Simulation summary

W14VNb in Cmmm by r²SCAN → volume 15.8 Å³ per atom
InNi2Mg8 in C2/m by r²SCAN → volume 19.0 Å³ per atom
PdCuRb2F6 in I4/mmm by r²SCAN+U → volume 14.9 Å³ per atom
Au6MgCa2 in P-3m1 by r²SCAN → volume 20.7 Å³ per atom